{"formula": "Mg2Hf3Ge3", "sg": "P63/mcm", "xc": "DFT-r2SCAN", "net moment [μB per atom]": 0.00}
{"formula": "BaY4Si3O13", "sg": "P63, no. 173", "xc": "DFT-r2SCAN", "net moment [μB per atom]": 0.00}
{"formula": "SbTe5", "sg": "R-3m, no. 166", "xc": "rev-vdW-DF2", "net moment [μB per atom]": 0.00}
{"formula": "CdIn2Sn", "sg": "P4/mmm, no. 123", "xc": "DFT-r2SCAN", "net moment [μB per atom]": 0.00}
{"formula": "Zn2InNS2", "sg": "Cmc21", "xc": "r2SCAN+rVV10", "net moment [μB per atom]": 0.00}
{"formula": "Cs6AuCd", "sg": "Amm2", "xc": "r2SCAN+rVV10", "remark": "the magnetic order is undecided", "net moment [μB per atom]": 0.08}
{"formula": "CuGe2", "sg": "Fm-3m, no. 225", "xc": "DFT-r2SCAN", "net moment [μB per atom]": 0.00}
{"formula": "TlBa2BiTi4O12", "sg": "Amm2, no. 38", "xc": "DFT-r2SCAN", "net moment [μB per atom]": 0.00}
{"formula": "Ta4C3S2", "sg": "P3m1", "xc": "DFT-r2SCAN", "remark": "the magnetic order is undecided", "net moment [μB per atom]": 0.03}
{"formula": "HgIn2Te3Se", "sg": "P3m1, no. 156", "xc": "r2SCAN+rVV10", "net moment [μB per atom]": 0.00}
{"formula": "Li2WO4", "sg": "P2/c, no. 13", "xc": "DFT-r2SCAN", "net moment [μB per atom]": 0.00}
{"formula": "Ba5BiC6H6TeIF10", "sg": "P3, no. 143", "xc": "rev-vdW-DF2", "net moment [μB per atom]": 0.00}
{"formula": "TlAlO3", "sg": "P63/mmc, no. 194", "xc": "DFT-r2SCAN", "net moment [μB per atom]": 0.00}
{"formula": "SrMg2N2", "sg": "P-3m1, no. 164", "xc": "DFT-HSE06", "net moment [μB per atom]": 0.00}
{"formula": "DyCu2Si2", "sg": "I4/mmm", "xc": "DFT-r2SCAN", "remark": "4f moments left out", "net moment [μB per atom]": 0.00}
{"formula": "Li4C4As", "sg": "P21/m", "xc": "DFT-PBEsol", "net moment [μB per atom]": 0.00}
{"formula": "CeNI", "sg": "P4/nmm, no. 129", "xc": "r2SCAN+rVV10", "net moment [μB per atom]": 0.00}
{"formula": "AuS", "sg": "C2/m, no. 12", "xc": "DFT-r2SCAN", "net moment [μB per atom]": 0.00}
{"formula": "ordered KHgSbTe2.5Se0.5", "sg": "Pmn21, no. 31", "xc": "DFT-r2SCAN", "net moment [μB per atom]": 0.00}
{"formula": "TaFeCo4", "sg": "P4/mmm, no. 123", "xc": "DFT-r2SCAN", "remark": "the magnetic order is undecided", "net moment [μB per atom]": 1.67}
{"formula": "LiCaTiTaO6", "sg": "P-1", "xc": "DFT-r2SCAN", "net moment [μB per atom]": 0.00}
{"formula": "Ba3Ti3O8", "sg": "P-1, no. 2", "xc": "r2SCAN+U", "net moment [μB per atom]": 0.00}
{"formula": "Fe5Co6Al", "sg": "Immm", "xc": "DFT-r2SCAN", "net moment [μB per atom]": 2.07}
{"formula": "GaAsSe", "sg": "R-3m, no. 166", "xc": "r2SCAN+rVV10", "net moment [μB per atom]": 0.00}
{"formula": "Sr4Si4C3", "sg": "P21, no. 4", "xc": "DFT-r2SCAN", "net moment [μB per atom]": 0.00}
{"formula": "LuTa7O19", "sg": "P-6c2", "xc": "DFT-r2SCAN", "net moment [μB per atom]": 0.00}
{"formula": "LiY3C", "sg": "Pm-3m", "xc": "DFT-r2SCAN", "net moment [μB per atom]": 0.00}
{"formula": "Nb3TcSi8", "sg": "P4/mmm", "xc": "DFT-r2SCAN", "net moment [μB per atom]": 0.00}
{"formula": "TiTa3O6", "sg": "R-3, no. 148", "xc": "r2SCAN+U", "net moment [μB per atom]": 0.00}
{"formula": "LaZrN2", "sg": "Fd-3m, no. 227", "xc": "DFT-r2SCAN", "net moment [μB per atom]": 0.00}
{"formula": "RbTe2O6", "sg": "C2/m", "xc": "DFT-r2SCAN", "net moment [μB per atom]": 0.00}
{"formula": "PtSnO4", "sg": "Pnma, no. 62", "xc": "DFT-r2SCAN", "net moment [μB per atom]": 0.00}